Calculated properties

## Ba2PbTiO6 (P4mm), neutral Pb-on-Ba antisite, 40-atom cell
DFT (PBE) results
average outward movement of the atoms coordinating the defect site: 0.016 angstrom
maximum change in position of a host atom: 0.119 angstrom

## Ti2Ni (#225), neutral Ti vacancy defect, supercell of 24 atoms
DFT (PBEsol) results
average outward movement of the atoms coordinating the defect site: 0.110 angstrom
maximum change in position of a host atom: 0.188 angstrom

## AlMg4Sb (#166), neutral Sb vacancy defect, supercell of 24 atoms
DFT (PBEsol) results
average outward movement of the atoms coordinating the defect site: -0.196 angstrom
maximum change in position of a host atom: 0.292 angstrom

## Sn3HfO8 (#65), neutral antisite Hf on the Sn sublattice (site 2 of 2), supercell of 24 atoms
DFT (PBE) results
average outward movement of the atoms coordinating the defect site: -0.002 angstrom
maximum change in position of a host atom: 0.012 angstrom